Computed values

With HSE06, we obtain for Sc4AsTeSe3 in #2 (ordered P-1 structure with 39% unlike-atom pairs) (remark: doubtful: it includes the strain energy of another functional's geometry) an E_f of -1.67 eV per atom.
With PET-MAD-S 1.6 (machine-learned potential), we obtain for Be2CdS3 in #9 an E_f of -1.07 eV per atom.
Calculations on Al2Cr3NbC2 in #156 with HSE06 yield an E_f of 0.13 eV per atom.
With HSE06, we obtain for Ta2GaInO8 in #8 an E_f of -2.49 eV per atom.
With r²SCAN, we obtain for Ti2HfAlN4 in #10 an E_f of -1.74 eV per atom.
Calculations on In2PbSe2Te2 in #119 with WC (remark: doubtful: it includes the strain energy of another functional's geometry) yield an E_f of -0.22 eV per atom.
Calculations on TlRhNbLi in #216 with rSCAN yield an E_f of -0.22 eV per atom.
With PBEsol, we obtain for Al4CoRu3 in #65 an E_f of -0.63 eV per atom.
With optB88-vdW, we obtain for HgNb3Ta2 in #65 (remark: doubtful: it includes the strain energy of another functional's geometry) an E_f of 0.11 eV per atom.
With BEEF-vdW, we obtain for Sr2Fe2OSe2F2 in I4/mmm (spins ferromagnetic) (remark: doubtful: it includes the strain energy of another functional's geometry) an E_f of -2.05 eV per atom.
With WC, we obtain for Sr2In in P-62m an E_f of -0.33 eV per atom.
Calculations on RhLa3Te2 in #139 with TM yield an E_f of -1.22 eV per atom.
Calculations on C12H8N2O4 in #2 with mBEEF (remark: doubtful: it includes the strain energy of another functional's geometry) yield an E_f of -0.37 eV per atom.
Calculations on GaZnTiMg in #47 with r²SCAN yield an E_f of -0.29 eV per atom.
Calculations on VKCsF2Br4 in #119 with r²SCAN yield an E_f of -2.15 eV per atom.
Calculations on RhMnTe in #216 with SevenNet-l3i5 (machine-learned potential) yield an E_f of -0.30 eV per atom.